DFT results

crystal & case & theory & remark & energy relative to the polar Pca21 film [meV per formula unit] \\
\hline
polar o-Hf$_{0.5}$Zr$_{0.5}$O$_{2}$ with 6.25% of the cations replaced by Sr and 3.12% of the O sites left vacant as compensation & polar-phase (001) in-plane lattice, ε$_{∥}$ = 0%, this phase in its lowest-energy epitaxial orientation, single quasirandom Hf$_{15}$Zr$_{15}$Sr$_{2}$O$_{62}$ supercell & LDA & not checked against measurements & 0.0 \\
Ti-doped polar orthorhombic ZrO$_{2}$ (Pca2₁) with Ti on 12.5% of cation sites & polar-phase (111) in-plane lattice, ε$_{∥}$ = -2%, this phase in its lowest-energy epitaxial orientation, single quasirandom Zr$_{28}$Ti$_{4}$O$_{64}$ supercell & GGA-PBEsol & not checked against measurements & -0.5 \\
antipolar Pbca-HfO$_{2}$ with 6.25% of the host cations replaced by lanthanum and 6.25% by niobium & polar-phase (001) in-plane lattice, ε$_{∥}$ = +2%, this phase in its lowest-energy epitaxial orientation, single quasirandom Hf$_{28}$La$_{2}$Nb$_{2}$O$_{64}$ supercell & LDA & not checked against measurements & -21.5 \\
antipolar orthorhombic (Pbca) ZrO2 with Ga on 6.25% of the cation sites and compensating vacancies on 1.56% of the O sites & clamped to the polar phase's (001) plane at 0% biaxial strain, in its own lowest orientation, one quasi-random Zr30Ga2O63 cell & GGA-PBEsol & not checked against measurements & 5.2 \\
monoclinic (P21/c) HfO2 with Ti on 12.5% of the cation sites & clamped to the polar phase's (001) plane at -2% biaxial strain, in its own lowest orientation, one quasi-random Hf28Ti4O64 cell & GGA-PBEsol & not checked against measurements & -59.9 \\
antipolar o-HfO$_{2}$ (Pbca) with 6.25% La cation substitution compensated by 1.56% vacancies on the O sublattice & polar-phase (111) in-plane lattice, ε$_{∥}$ = +3%, this phase in its lowest-energy epitaxial orientation, single quasirandom Hf$_{30}$La$_{2}$O$_{63}$ supercell & LDA & not checked against measurements & -15.0 \\
monoclinic P21/c Hf$_{0.5}$Zr$_{0.5}$O$_{2}$ with 12.5% cation-site Sc doping and 3.12% of O sites vacant for charge compensation & polar-phase (001) in-plane lattice, ε$_{∥}$ = 0%, this phase in its lowest-energy epitaxial orientation, single quasirandom Hf$_{14}$Zr$_{14}$Sc$_{4}$O$_{62}$ supercell & r2SCAN+rVV10 & not checked against measurements & -25.6 \\
Sn-doped polar orthorhombic Hf$_{0.5}$Zr$_{0.5}$O$_{2}$ (Pca2₁) with Sn on 6.25% of cation sites & polar-phase (111) in-plane lattice, ε$_{∥}$ = -2%, this phase in its lowest-energy epitaxial orientation, single quasirandom Hf$_{15}$Zr$_{15}$Sn$_{2}$O$_{64}$ supercell & GGA-PBEsol & not checked against measurements & -0.4 \\
antipolar orthorhombic (Pbca) ZrO2 with Gd on 12.5% of the cation sites and compensating vacancies on 3.12% of the O sites & clamped to the polar phase's (001) plane at 0% biaxial strain, in its own lowest orientation, one quasi-random Zr28Gd4O62 cell & GGA-PBEsol & not checked against measurements; a more distorted form of the stress-free polar phase is lower & -11.8 \\
antipolar orthorhombic (Pbca) Hf0.5Zr0.5O2 with Lu on 6.25% of the cation sites and compensating vacancies on 1.56% of the O sites & clamped to the polar phase's (001) plane at 0% biaxial strain, in its own lowest orientation, one quasi-random Hf15Zr15Lu2O63 cell & r2SCAN+rVV10 & not checked against measurements & -11.9 \\
antipolar Pbca phase of Hf$_{0.5}$Zr$_{0.5}$O$_{2}$ with 12.5% Ce substitution on the cation sublattice & polar-phase (001) in-plane lattice, ε$_{∥}$ = 0%, this phase in its lowest-energy epitaxial orientation, single quasirandom Hf$_{14}$Zr$_{14}$Ce$_{4}$O$_{64}$ supercell & LDA & not checked against measurements & -4.9 \\
polar o-ZrO$_{2}$ with 12.5% of the cations replaced by La and 3.12% of the O sites left vacant as compensation & polar-phase (001) in-plane lattice, ε$_{∥}$ = 0%, this phase in its lowest-energy epitaxial orientation, single quasirandom Zr$_{28}$La$_{4}$O$_{62}$ supercell & r²SCAN & not checked against measurements; the polar phase is strongly distorted; the best-oriented polar phase is strongly distorted & 0.0 \\
tetragonal (P42/nmc) HfO2 with Al on 6.25% of the cation sites and Ta on 6.25% of the cation sites & clamped to the polar phase's (001) plane at 0% biaxial strain, in its own lowest orientation, one quasi-random Hf28Al2Ta2O64 cell & r2SCAN+rVV10 & this method missed its lab check; the tetragonal cell is distorted, and is tetragonal only on average & 33.0 \\
antipolar orthorhombic (Pbca) Hf0.5Zr0.5O2 with uncompensated vacancies on 1.56% of the O sites & clamped to the polar phase's (001) plane at +2% biaxial strain, in its own lowest orientation, one quasi-random Hf16Zr16O63 cell & r2SCAN+rVV10 & not checked against measurements & -22.8 \\
monoclinic (P21/c) HfO2 with N on 3.12% of the anion sites and compensating vacancies on 1.56% of the O sites & clamped to the polar phase's (111) plane at +2% biaxial strain, in its own lowest orientation, Hf32O61N2 cell & LDA & not checked against measurements & -18.8 \\
antipolar o-Hf$_{0.5}$Zr$_{0.5}$O$_{2}$ (Pbca) with 12.5% Al cation substitution compensated by 3.12% vacancies on the O sublattice & polar-phase (111) in-plane lattice, ε$_{∥}$ = 0%, this phase in its lowest-energy epitaxial orientation, single quasirandom Hf$_{14}$Zr$_{14}$Al$_{4}$O$_{62}$ supercell & HSE06 on r2SCAN+rVV10 geometries & not checked against measurements; the polar phase is strongly distorted; a more distorted form of the stress-free polar phase is lower & 9.9 \\
monoclinic P21/c Hf$_{0.5}$Zr$_{0.5}$O$_{2}$ with 12.5% cation-site La doping and 3.12% of O sites vacant for charge compensation & polar-phase (001) in-plane lattice, ε$_{∥}$ = 0%, this phase in its lowest-energy epitaxial orientation, single quasirandom Hf$_{14}$Zr$_{14}$La$_{4}$O$_{62}$ supercell & GGA-PBEsol & not checked against measurements & -7.1 \\
polar o-ZrO$_{2}$ with 6.25% of the cations replaced by In and 1.56% of the O sites left vacant as compensation & polar-phase (001) in-plane lattice, ε$_{∥}$ = 0%, this phase in its lowest-energy epitaxial orientation, single quasirandom Zr$_{30}$In$_{2}$O$_{63}$ supercell & r2SCAN+rVV10 & not checked against measurements & 0.0 \\
non-polar orthorhombic (Pbcn) HfO2 with Ce on 6.25% of the cation sites & clamped to the polar phase's (001) plane at +1% biaxial strain, in its own lowest orientation, one quasi-random Hf30Ce2O64 cell & r2SCAN+rVV10 & not checked against measurements & 101.1 \\
monoclinic P21/c HfO$_{2}$ with 6.25% cation-site Er doping and 1.56% of O sites vacant for charge compensation & polar-phase (111) in-plane lattice, ε$_{∥}$ = +2%, this phase in its lowest-energy epitaxial orientation, single quasirandom Hf$_{30}$Er$_{2}$O$_{63}$ supercell & r²SCAN & not checked against measurements & -7.1 \\
polar o-Hf$_{0.5}$Zr$_{0.5}$O$_{2}$ with 6.25% of the cations replaced by Er and 1.56% of the O sites left vacant as compensation & polar-phase (111) in-plane lattice, ε$_{∥}$ = +2%, this phase in its lowest-energy epitaxial orientation, single quasirandom Hf$_{15}$Zr$_{15}$Er$_{2}$O$_{63}$ supercell & r2SCAN+rVV10 & not checked against measurements & 0.0 \\
polar orthorhombic (Pca21) ZrO2 & clamped to the polar phase's (011) plane at +2% biaxial strain, in its own lowest orientation & LDA & not checked against measurements & 0.0 \\
monoclinic P21/c HfO$_{2}$ with 6.25% cation-site Y doping and 1.56% of O sites vacant for charge compensation & polar-phase (001) in-plane lattice, ε$_{∥}$ = -1%, this phase in its lowest-energy epitaxial orientation, single quasirandom Hf$_{30}$Y$_{2}$O$_{63}$ supercell & GGA-PBEsol & not checked against measurements & -39.0 \\
antipolar orthorhombic (Pbca) ZrO2 with Mg on 6.25% of the cation sites and compensating vacancies on 3.12% of the O sites & clamped to the polar phase's (111) plane at 0% biaxial strain, in its own lowest orientation, one quasi-random Zr30Mg2O62 cell & r2SCAN+rVV10 & not checked against measurements & -6.6 \\